Simulation summary

Calculations on rutile TiO2–GeO2 with (001) superlattice ordering (layers alternately 2 and 2 cation planes thick, unstressed P-421m cell, parent rutile coordinate system with a ≤ b) with PBEsol on r²SCAN+rVV10 geometries (remark: not checked against measurements) yield an avg. Ti Born effective charge (BEC, aa component) of 6.25 e, an average Born effective charge of Ti along the b axis of 6.25 e, a mean Ti Born charge Z* parallel to the c axis of 6.44 e, an avg. Ge Born effective charge (BEC, aa component) of 4.26 e, an average Born effective charge of Ge along the b axis of 4.26 e and a mean Ge Born charge Z* parallel to the c axis of 5.38 e.
With LAK ΔSCF on r²SCAN geometries, we obtain for an O atom (neighbours Zn at 2.01 Å (which has 4 O), Zn at 2.10 Å (4 O), In at 2.13 Å (4 O), In at 2.28 Å (6 O); 2.85 Å from the defect) at an O vacancy (charge 0; the missing O was bonded to 1 In, 1 Ga and 2 Zn; nearest metals Ga at 1.6 Å, Zn at 1.8 Å, In at 2.2 Å, Zn at 2.6 Å and Ga at 3.5 Å) in underdense amorphous InGaZnO4 of density 5.53 g/cm³ (remark: not checked against measurements; a learned potential made the glass) an O 1s chemical shift in binding energy, referenced to the average of all O sites in the defect-free film of 0.13 eV.
With RPBE on rescaled r²SCAN geometries, we obtain for a freestanding NW (wire axis ∥ [111], D = 1.27 nm) of Cu in Fm-3m, #225 (69 atoms per unit cell) an electronic density of states at the Fermi energy, N(EF) of 0.442 states/(eV atom).
Calculations on the gas-phase ligand-exchange reaction PtCl2(CO)2 + Si2H6 → PtHCl(CO)2 + SiH3SiH2Cl with PW6B95-D3(BJ)//ωB97X-D3(BJ) (remark: not checked against measurements) yield an enthalpy change from reactants to products at 298 K of -60.4 kJ/mol.